DFT results

a-HfO2 with an OH site density of 6.7 sites/nm², reaction MoCl5 → MoCl4* + Cl*, 1.19 nm² supercell, gas pressure 10 Pa / transition-state theory on HSE06-D3(BJ)//r2SCAN+rVV10 (remark: r2SCAN+rVV10 missed its lab check on sticking probabilities; one patch of a glass that a learned potential made; other bonds change too) / lg(k_rev/s⁻¹), T = 250 °C 1.1 / log10 of the reactive sticking probability at 250 °C 0.0